Calculated properties

We ran DFT-r2SCAN on Al16Pt9Sr2 [Immm, #71] and found that its mean net atomic charge of Sr from Bader analysis is 1.37 e, its mean net atomic charge of Pt from Bader analysis is -3.64 e and its mean net atomic charge of Al from Bader analysis is 1.87 e.
When PaLi2KBr8 [C2/m, #12] is calculated with r2SCAN+rVV10, the Li–Br nearest-neighbor distance is 2.42 Å, the Pa–Br nearest-neighbor distance is 2.66 Å and the K–Br nearest-neighbor distance is 3.14 Å.
When double perovskite MgBa2TeO6 is calculated with DFT-r2SCAN, the energy above the convex hull is 0.0 meV atom⁻¹, the cohesive energy (E_coh) is 5.03 eV/atom, the volumetric mass density is 6.44 g/cm3 and the heat of formation with spin-orbit effects included is -2.513 eV/atom.
We ran r2SCAN shifted to the HSE06 gap on RuTiBiO6 [P312, #149] and found that its long-wavelength refractive index is 2.76, its electronic dielectric constant is 7.62, its refractive index at 589 nm is 3.46, its long-wavelength birefringence is 0.048, its birefringence (λ = 589 nm) is 0.582 and its direct absorption onset at α = 1 μm⁻¹ is 1.74 eV.